Calculated properties

Q: What does harmonic transition-state theory on optB88-vdW//rev-vdW-DF2 give for the reaction chain-C6* → CCCCC* + C* on Si-terminated C54-TiSi2(111) (chain-C6: a chain of bare carbon atoms) (remark: the same calculation in rev-vdW-DF2 missed its lab check on barriers; the surface itself rearranges)?
A: The log10 of the forward rate constant in s⁻¹ (200 °C) is 1.2, the log10 of the forward rate constant in s⁻¹ (300 °C) is 3.4, the log10 of the forward rate constant in s⁻¹ (400 °C) is 5.0 and the log10 of the backward rate constant in s⁻¹ (300 °C, per site at unit coverages) is 0.3.

Task: estimate the harmonic transition-state theory on rev-vdW-DF2 result for *Al(CH₃)F₂ → *Al(CH₃)F + *F over W(110) (remark: this method missed its lab check on barriers).
Answer: log10 of the forward rate constant in s⁻¹ (200 °C) 6.6, log10 of the forward rate constant in s⁻¹ (300 °C) 7.7, log10 of the forward rate constant in s⁻¹ (400 °C) 8.5, log10 of the backward rate constant in s⁻¹ (300 °C, per site at unit coverages) 11.3 and log10 of the reaction probability per collision from the gas (300 °C) 0.0

Task: estimate the harmonic transition-state theory on optB88-vdW//rev-vdW-DF2 result for CH₂CHCH* + O* -> CHCHCH* + OH* on Rh (211) (remark: the same calculation in rev-vdW-DF2 missed its lab check on barriers).
Answer: log10 of the forward rate constant in s⁻¹ (200 °C, per site at unit coverages) 1.5, log10 of the forward rate constant in s⁻¹ (300 °C, per site at unit coverages) 3.5, log10 of the forward rate constant in s⁻¹ (400 °C, per site at unit coverages) 4.9 and log10 of the backward rate constant in s⁻¹ (300 °C, per site at unit coverages) 0.5

Q: What does harmonic transition-state theory on RPBE//rev-vdW-DF2 give for the elementary step *CHNH₂ → *CNH₂ + *H over Sc/Si-terminated ScSi(010) (lattice parameters ordered c < a < b) (remark: the program warned about an electronic state)?
A: The log10 of the forward rate constant in s⁻¹ (200 °C) is 3.4, the log10 of the forward rate constant in s⁻¹ (300 °C) is 5.1, the log10 of the forward rate constant in s⁻¹ (400 °C) is 6.3 and the log10 of the backward rate constant in s⁻¹ (300 °C, per site at unit coverages) is 4.8.

Q: What does harmonic transition-state theory on r2SCAN+rVV10//rev-vdW-DF2 give for HF* + O* → OH* + F* on Mo(111) (remark: the same calculation in rev-vdW-DF2 missed its lab check on barriers)?
A: The log10 of the forward rate constant in s⁻¹ (200 °C, per site at unit coverages) is 10.2, the log10 of the forward rate constant in s⁻¹ (300 °C, per site at unit coverages) is 10.7 and the log10 of the forward rate constant in s⁻¹ (400 °C, per site at unit coverages) is 11.0.

Q: What does harmonic transition-state theory on optB88-vdW//rev-vdW-DF2 give for the reaction Ru(cymene)(tmm)* + O* → Ru(cymene)* + CH2C(CH2)CH2O* on Ru(0001) precovered with 7.5 O per nm² (1.59 nm² cell, cymene: p-cymene, tmm: trimethylenemethane) (remark: the same calculation in rev-vdW-DF2 missed its lab check on clean surfaces' barriers; only an estimate, as no saddle converged; may be too fast, as any rise to the separated fragments isn't counted)?
A: The log10 of the forward rate constant in s⁻¹ (200 °C, per site at unit coverages) is 6.0, the log10 of the forward rate constant in s⁻¹ (300 °C, per site at unit coverages) is 7.2 and the log10 of the forward rate constant in s⁻¹ (400 °C, per site at unit coverages) is 8.0.

Q: What does harmonic transition-state theory on RPBE//rev-vdW-DF2 give for the elementary step CCHC(CHC)CHC* + * → CCHCCHC* + CHC* on Co(0001)?
A: The log10 of the forward rate constant in s⁻¹ (200 °C) is 1.7, the log10 of the forward rate constant in s⁻¹ (300 °C) is 3.7, the log10 of the forward rate constant in s⁻¹ (400 °C) is 5.2 and the log10 of the backward rate constant in s⁻¹ (300 °C, per site at unit coverages) is 4.1.

Q: What does harmonic transition-state theory on rev-vdW-DF2 give for Al(CH₃)₃Cl* dissociation to Al(CH₃)₂Cl* + CH₃* on Al₃Ta(110)-Al (remark: this method missed its lab check on barriers; an earlier saddle may be higher)?
A: The log10 of the forward rate constant in s⁻¹ (200 °C) is 9.1, the log10 of the forward rate constant in s⁻¹ (300 °C) is 9.8, the log10 of the forward rate constant in s⁻¹ (400 °C) is 10.3 and the log10 of the backward rate constant in s⁻¹ (300 °C, per site at unit coverages) is 4.8.

Q: What does harmonic transition-state theory on r2SCAN+rVV10//rev-vdW-DF2 give for the reaction SiH2Cl2* → SiHCl2* + H* on Si-terminated TiSi(210) (axes b < c < a) (remark: the same calculation in rev-vdW-DF2 missed its lab check on barriers; it probably has a faster way to split)?
A: The log10 of the forward rate constant in s⁻¹ (200 °C) is 13.0, the log10 of the forward rate constant in s⁻¹ (300 °C) is 13.0, the log10 of the forward rate constant in s⁻¹ (400 °C) is 13.0, the log10 of the backward rate constant in s⁻¹ (300 °C, per site at unit coverages) is 11.4 and the log10 of the reaction probability per collision from the gas (300 °C) is 0.0.

Task: estimate the harmonic transition-state theory on r2SCAN+rVV10//rev-vdW-DF2 result for the cyclo[CH(SiI₂)CHCHCHCH](a) → Cp(a) + SiI₂(a) step on a CoSi(100) slab with mixed Co–Si termination (remark: the same calculation in rev-vdW-DF2 missed its lab check on barriers; a bond is so stretched that an adsorbate may be little more than its pieces; the barrier may be far too high, as the path may not begin at the reactant's lowest pose; the slab's lower magnetic state isn't used).
Answer: log10 of the forward rate constant in s⁻¹ (200 °C) 0.6, log10 of the forward rate constant in s⁻¹ (300 °C) 2.9 and log10 of the forward rate constant in s⁻¹ (400 °C) 4.5

Task: estimate the harmonic transition-state theory on rev-vdW-DF2 result for H transfer to the surface, AlH₂(N(CH₃)₃)* → AlH(N(CH₃)₃)* + H*, on Ni(111) (remark: this method missed its lab check on barriers).
Answer: log10 of the forward rate constant in s⁻¹ (200 °C) 13.0, log10 of the forward rate constant in s⁻¹ (300 °C) 13.1, log10 of the forward rate constant in s⁻¹ (400 °C) 13.1 and log10 of the backward rate constant in s⁻¹ (300 °C, per site at unit coverages) 11.2

Task: estimate the harmonic transition-state theory on r2SCAN+rVV10//rev-vdW-DF2 result for the reaction HCHO* → HCO* + H* on Si-terminated PtSi(011) (axes b < a < c) (remark: the same calculation in rev-vdW-DF2 missed its lab check on barriers).
Answer: log10 of the forward rate constant in s⁻¹ (200 °C) -1.5, log10 of the forward rate constant in s⁻¹ (300 °C) 1.1, log10 of the forward rate constant in s⁻¹ (400 °C) 2.8, log10 of the backward rate constant in s⁻¹ (300 °C, per site at unit coverages) 4.1 and log10 of the reaction probability per collision from the gas (300 °C) 0.0

Task: estimate the harmonic transition-state theory on rev-vdW-DF2 result for the surface reaction CH₂OH_ads → HCHO_ads + H_ads on tetragonal MoSi₂(110) terminated by both Mo and Si atoms (remark: this method missed its lab check on barriers).
Answer: log10 of the forward rate constant in s⁻¹ (200 °C) 7.7, log10 of the forward rate constant in s⁻¹ (300 °C) 8.6, log10 of the forward rate constant in s⁻¹ (400 °C) 9.3 and log10 of the backward rate constant in s⁻¹ (300 °C, per site at unit coverages) -0.1

Q: What does harmonic transition-state theory on r2SCAN+rVV10//rev-vdW-DF2 give for dissociation of adsorbed CCN into C2* and N* on Al-terminated RuAl(100) (remark: the same calculation in rev-vdW-DF2 missed its lab check on barriers; a much lower path may exist)?
A: The log10 of the forward rate constant in s⁻¹ (200 °C) is -13.9, the log10 of the forward rate constant in s⁻¹ (300 °C) is -9.3, the log10 of the forward rate constant in s⁻¹ (400 °C) is -5.9 and the log10 of the backward rate constant in s⁻¹ (300 °C, per site at unit coverages) is -6.4.

Q: What does harmonic transition-state theory on RPBE//rev-vdW-DF2 give for the elementary step *Al(acac)(CH₃) → *Al(CH₃) + *acac on RhAl(110) (Al/Rh-terminated) (acac: acetylacetonate)?
A: The log10 of the forward rate constant in s⁻¹ (200 °C) is 7.2, the log10 of the forward rate constant in s⁻¹ (300 °C) is 8.8, the log10 of the forward rate constant in s⁻¹ (400 °C) is 9.9 and the log10 of the backward rate constant in s⁻¹ (300 °C, per site at unit coverages) is 12.3.

Q: What does harmonic transition-state theory on r2SCAN+rVV10//rev-vdW-DF2 give for the surface reaction SiI₂N(C(CH₃)(NCH(CH₃)₂))(CH(CH₃)₂)(ads) → SiIN(C(CH₃)(NCH(CH₃)₂))(CH(CH₃)₂)(ads) + I(ads) on δ-Ni₂Si(100) with Ni termination (lattice parameters b < a < c) (remark: the same calculation in rev-vdW-DF2 missed its lab check on barriers)?
A: The log10 of the forward rate constant in s⁻¹ (200 °C) is 9.5, the log10 of the forward rate constant in s⁻¹ (300 °C) is 10.0, the log10 of the forward rate constant in s⁻¹ (400 °C) is 10.3 and the log10 of the backward rate constant in s⁻¹ (300 °C, per site at unit coverages) is -1.9.

Task: estimate the harmonic transition-state theory on optB88-vdW//rev-vdW-DF2 result for the reaction Ti(N(CH3)2)4* → Ti(CH3NCH2)(N(CH3)2)3* + H* on Al-terminated Al3Ti(110) (remark: the same calculation in rev-vdW-DF2 missed its lab check on barriers; the barrier may be too low, as DFT didn't follow the whole path).
Answer: log10 of the forward rate constant in s⁻¹ (200 °C) 1.6, log10 of the forward rate constant in s⁻¹ (300 °C) 3.7, log10 of the forward rate constant in s⁻¹ (400 °C) 5.2, log10 of the backward rate constant in s⁻¹ (300 °C, per site at unit coverages) 3.7 and log10 of the reaction probability per collision from the gas (300 °C) -5.8

Q: What does harmonic transition-state theory on r2SCAN+rVV10//rev-vdW-DF2 give for the elementary step SiC* → C* + Si* on NiAl(110) (Al/Ni-terminated) (remark: the same calculation in rev-vdW-DF2 missed its lab check on barriers)?
A: The log10 of the forward rate constant in s⁻¹ (200 °C) is 4.4, the log10 of the forward rate constant in s⁻¹ (300 °C) is 5.8, the log10 of the forward rate constant in s⁻¹ (400 °C) is 6.8 and the log10 of the backward rate constant in s⁻¹ (300 °C, per site at unit coverages) is 4.8.

Task: estimate the harmonic transition-state theory on r2SCAN+rVV10//rev-vdW-DF2 result for the breakdown of the cyclopentadienyl complex Al(CH₃CH(CH₂)CH₃)2(Cp) into Al(CH₃CH(CH₂)CH₃)(Cp) and CH₃CH(CH₂)CH₃ (all adsorbed) on the aluminum/cobalt-terminated (110) face of CoAl (remark: the same calculation in rev-vdW-DF2 missed its lab check on barriers; the slab's lower magnetic state isn't used).
Answer: log10 of the forward rate constant in s⁻¹ (200 °C) 8.4, log10 of the forward rate constant in s⁻¹ (300 °C) 9.2, log10 of the forward rate constant in s⁻¹ (400 °C) 9.7 and log10 of the reaction probability per collision from the gas (300 °C) 0.0

Task: estimate the harmonic transition-state theory on optB88-vdW//rev-vdW-DF2 result for dissociation of adsorbed SiI₃OC(CH₃)(CHC(CH₃)(O)) into adsorbed SiI₂OC(CH₃)(CHC(CH₃)(O)) and an adsorbed I atom on the Si-terminated (111) surface of NiSi₂ (remark: the same calculation in rev-vdW-DF2 missed its lab check on barriers; a lower, chelated state may have been missed).
Answer: log10 of the forward rate constant in s⁻¹ (200 °C) 8.3, log10 of the forward rate constant in s⁻¹ (300 °C) 9.2 and log10 of the forward rate constant in s⁻¹ (400 °C) 9.8

Q: What does harmonic transition-state theory on r2SCAN+rVV10//rev-vdW-DF2 give for dissociation of adsorbed SiHCl into SiCl* and H* on Si-terminated Mo₅Si₃(110) (remark: the same calculation in rev-vdW-DF2 missed its lab check on barriers)?
A: The log10 of the forward rate constant in s⁻¹ (200 °C) is 8.2, the log10 of the forward rate constant in s⁻¹ (300 °C) is 9.0, the log10 of the forward rate constant in s⁻¹ (400 °C) is 9.5 and the log10 of the backward rate constant in s⁻¹ (300 °C, per site at unit coverages) is 6.5.

Task: estimate the harmonic transition-state theory on r2SCAN+rVV10//rev-vdW-DF2 result for the reaction Ir(hfac)(CO)2* + O* → Ir(CF3C(O)CC(CF3)O)(CO)2* + OH* on Ir(111) (hfac: hexafluoroacetylacetonate) (remark: the same calculation in rev-vdW-DF2 missed its lab check on barriers).
Answer: log10 of the forward rate constant in s⁻¹ (200 °C, per site at unit coverages) -3.0, log10 of the forward rate constant in s⁻¹ (300 °C, per site at unit coverages) -0.1, log10 of the forward rate constant in s⁻¹ (400 °C, per site at unit coverages) 1.9 and log10 of the backward rate constant in s⁻¹ (300 °C, per site at unit coverages) 0.6

Task: estimate the harmonic transition-state theory on r2SCAN+rVV10//rev-vdW-DF2 result for the reaction Mo((CH3)3CNH2)N* → MoN* + (CH3)3CNH2* on Mo/N-terminated β-Mo2N(001) (remark: the same calculation in rev-vdW-DF2 missed its lab check on barriers; the saddle has no imaginary mode on a rigid slab; an earlier saddle may be higher; the saddle is mainly another motion than the bond's breaking).
Answer: log10 of the forward rate constant in s⁻¹ (200 °C) 7.7, log10 of the forward rate constant in s⁻¹ (300 °C) 8.4, log10 of the forward rate constant in s⁻¹ (400 °C) 8.9 and log10 of the backward rate constant in s⁻¹ (300 °C, per site at unit coverages) 11.2

Task: estimate the harmonic transition-state theory on r2SCAN+rVV10//rev-vdW-DF2 result for dissociation of adsorbed SiClI into SiI* and Cl* on Si-terminated NbSi₂(101̄2) (remark: the same calculation in rev-vdW-DF2 missed its lab check on barriers).
Answer: log10 of the forward rate constant in s⁻¹ (200 °C) 8.3, log10 of the forward rate constant in s⁻¹ (300 °C) 9.0 and log10 of the forward rate constant in s⁻¹ (400 °C) 9.5